Simulation summary

1. rhombohedral arsenic(III) telluride, Ag-for-Te substitution (Ag(Te)) (3-fold site), 1 in 21: HSE06+D3(BJ) calculated gap between filled and empty levels 0.000 eV
2. orthorhombic BeSiN2 in Pna21, Cl substituting for N (site 1 of 2), 3.12% Cl: DD-r2SCANH calculated gap between filled and empty levels 3.650 eV
3. silver iron oxide, (001)-cut slab, about 10 Å thick (on the ordered crystal's own axes): DFT-HSE06 (remark: doubtful: the run may have ended in a false, metastable or unconverged electronic or spin state) largest spin moment on one atom 2.562 μB
4. VPtGa in I4mm, neutral Ga-site vacancy (v(Ga)), 27-atom cell: DFT-r2SCAN density of states within about 0.4 eV of the Fermi level 0.507 states/eV per atom
5. PdCu₂ in I4/mmm, neutral H interstitial defect (Hᵢ), 27-atom cell: DFT-PBEsol density of states within about 0.4 eV of the Fermi level 0.295 states/eV per atom
6. MgPtSi in Pnma, Al-for-Si substitution (Al(Si)), 1 in 16: DFT-r2SCAN substitution energy -0.40 eV
7. CaPd₂Sb in Pnma, Zr-for-Ca substitution (Zr(Ca)), 1 in 8: DFT-r2SCAN substitution energy 0.90 eV
8. CsCaAt₃ in P6₃/mmc, K-for-Cs substitution (K(Cs)), 1 in 6: DFT-r2SCAN (remark: doubtful: a reported test of magnetic order or of stability may not show what is said of it) substitution energy 0.62 eV
9. Ti₂ZrMoTe₈ in P2/m: DFT-HSE06 (remark: not the ground state; doubtful: it includes the strain energy of another functional's geometry) energy of formation -0.71 eV/atom
10. NiV₂F₁₂ in P-1, neutral Ni antisite on the vanadium site (Ni(V)), 45-atom cell: DFT-r2SCAN net spin moment of the cell 7 μB, largest spin moment on one atom 1.928 μB
11. InAl₄N₅ in I-4, (100) facet, 10.6 Å film: DFT-PBEsol electron affinity 5.14 eV
12. RhSn4 in Ccce: DFT-HSE06 (remark: doubtful: it includes the strain energy of another functional's geometry) energy of formation -0.31 eV/atom
13. HfTa₂Ge₂ in P4/mbm: DFT-r2SCAN density 13.33 g/cm³, mean distance to the nearest neighbour 2.641 Å, lattice constant a 6.953 Å, lattice constant c 3.533 Å, mean distance from Ge to its 9 nearest neighbours 2.698 Å
14. D019 Co₃Pt, (0001) facet, 4.1 Å film: r2SCAN+SOC work function 5.02 eV
15. barium nickel vanadate in R-3, F-for-O substitution (F(O)) (site 2 of 2), 1 in 32: DFT-PBEsol (remark: doubtful) net spin moment of the cell 0.166 μB, largest spin moment on one atom 1.334 μB
16. beta-molybdenum digermanide, Pb-for-Mo substitution (Pb(Mo)), 1 in 9: DFT-PBEsol density of states within about 0.4 eV of the Fermi level 0.325 states/eV per atom
17. BaSc₄Al₅ in P4/mmm, Ga-for-Al substitution (Ga(Al)) (site 3 of 3), 1 in 20: HSEsol density of states within about 0.4 eV of the Fermi level 0.446 states/eV per atom
18. MoPt₈ in I4/mmm, (100) facet, 8.3 Å film: DFT-r2SCAN calculated band gap 0.00 eV
19. MgCd₂Se₃ in P-3m1, (11-20) facet, 7.9 Å film: N12-SX electron affinity 4.23 eV
20. TiNb2WC2 in Pm: vdW-DF3-opt2 density of states within about 0.4 eV of the Fermi level 0.537 states/eV per atom
21. ZrTeHI, Sb-for-Te substitution (Sb(Te)) in a sheet, 1 in 9: HSEsol (remark: doubtful) electron affinity 3.90 eV
22. IrSn₂ in Fm-3m, In-for-Sn substitution (In(Sn)), 1 in 16: r2SCAN+D3(BJ)+SOC substitution energy 0.03 eV
23. HfPd5Al in P4/mmm, neutral Al-on-Pd antisite (11-fold site), 56-atom cell: DFT-HSE06 density of states within about 0.4 eV of the Fermi level 0.118 states/eV per atom
24. ScBiSe in P4/nmm: DFT-PBEsol energy of formation -1.08 eV/atom